{"formula": "pre-reactive complex of the abstraction Zn(CH₃)₂ + CH₃ → Zn(CH₂)(CH₃) + CH₄ in the gas phase", "case": "multiplicity: doublet", "xc": "PW6B95-D3(BJ)//ωB97X-D3(BJ)", "remark": "not checked against measurements", "H_rel (298 K, separated reactants as zero) [kJ mol⁻¹]": -8.9}
{"formula": "single gas-phase pair of neutral S and Bi atoms", "case": "most stable electronic state found", "xc": "scalar-relativistic r²SCAN", "energy of the highest occupied orbital at an internuclear distance of 1.3 Å [eV]": -2.94, "energy of the highest occupied orbital at an internuclear distance of 1.4 Å [eV]": -3.06, "energy of the highest occupied orbital at an internuclear distance of 1.5 Å [eV]": -3.19, "energy of the highest occupied orbital at an internuclear distance of 1.6 Å [eV]": -3.35, "energy of the highest occupied orbital at an internuclear distance of 1.8 Å [eV]": -3.71, "energy of the highest occupied orbital at an internuclear distance of 2 Å [eV]": -4.11}
{"formula": "aqueous cleavage of the Si-O bond of Si(OH)2(O⁻)-OSiH3 (a cluster model of SiO2 in an alkali) by water", "case": "associative pathway in pure water, 3 extra explicit H2O", "xc": "ωB97M-V/SMD//B3LYP-D4", "remark": "this method missed its lab check", "ΔG‡ component at 25 °C from the electronic energy in vacuum [kJ mol⁻¹]": 14.1, "continuum solvation correction ΔΔG_solv to the free-energy barrier at 25 °C [kJ mol⁻¹]": 33.3, "zero-point energy contribution to the Gibbs free energy of activation at 25 °C [kJ mol⁻¹]": -1.5, "thermal enthalpy term ΔH‡_therm of the Gibbs energy of activation at 25 °C [kJ mol⁻¹]": -3.4, "entropic component of the activation free energy (−TΔS, 25 °C) [kJ mol⁻¹]": 9.5}
{"formula": "nitrogen-on-oxygen substitutional defect in amorphous indium-gallium-zinc oxide (In:Ga:Zn molar ratio of 2:1:3)", "case": "O site with original O–In bond lengths of 2.19, 2.22, 2.23 and 2.25 Å, EF at the CBM, referenced to ½N₂ and ½O₂", "xc": "HISS", "remark": "a learned potential made the glass; not checked against measurements, and a related check on crystals missed; a single hole may be bound too weakly; one site in one model; includes a lasting rearrangement of the glass", "E^f (q = 0) [eV]": 4.94}
{"formula": "first intermediate in the aqueous cleavage of the Si-Si bond of SiF3-SiH3 (a cluster model of silicon) by HF2⁻", "case": "3 further explicit waters, etchant at 1 mol/L, associative path; at this point: adduct", "xc": "ωB97M-V/SMD//B3LYP-D4", "Wiberg bond order (WBO) of the silicon–silicon bond to the leaving group": 0.90, "central Si atomic charge (IAO) [e]": 1.67, "IAO charge on the leaving Si [e]": 0.30}
{"formula": "V_O + N near the interface of a-Al₂O₃ on a-InGa₃Zn₂O₈", "case": "1.2 Å deep in a-Al₂O₃, measured from interface 1", "xc": "HSE06", "remark": "one site in one model", "spin-only total magnetic moment of the supercell, charge state +2 [μB]": 1, "closest-neighbor bond length of the N atom, to O, charge state +2 [Å]": 1.352, "IAO charge of the N atom, charge state +2 [e]": -0.32, "max. Hirshfeld spin per atom (N, q = +2) [μB]": 0.62}
{"formula": "polar orthorhombic Hf₀.₅Zr₀.₅O₂ (space group 29) with a cation-site Ge fraction of 6.25%", "case": "stress-free, one Hf₁₅Zr₁₅Ge₂O₆₄ SQS, monodomain, 1 = long axis, 3 = polarization direction with fluorite as the nonpolar reference", "xc": "PBEsol", "remark": "not checked against measurements; uncertain, as one strain is very soft", "d33 [pm/V]": -2.1, "d31 [pm/V]": -6.1, "d32 [pm/V]": -2.1, "d15 [pm/V]": -6.4, "d24 [pm/V]": 11.0}
{"formula": "Ge-Si bond oxidation in SiGe (modeled as a Ge(SiH₃)₂F-SiH₃ cluster) by peracetic acid (PAA) in aqueous solution", "case": "stepwise oxidation mechanism, 3 additional explicit waters, etchant concentration 1 mol/L", "xc": "ωB97M-V/C-PCM//B3LYP-D4", "remark": "this method missed its lab check", "Gibbs free energy of the reactant complex relative to the separated reactants at 25 °C [kJ mol⁻¹]": 26.2, "G_rel of the Si–O bond-forming, H-transfer transition state TS1 (25 °C, zero at separated reactants) [kJ mol⁻¹]": 83.7, "intermediate Gibbs free energy w.r.t. reactants at infinite separation (unbroken bond, 25 °C) [kJ mol⁻¹]": 80.7, "Gibbs energy of the second transition state relative to the separated reactants (Ge-O forms, Ge-Si breaks, O-O breaks and H transfer, 25 °C) [kJ/mol]": 92.6, "Gibbs free energy of the product complex relative to the separated reactants at 25 °C [kJ mol⁻¹]": -424.2}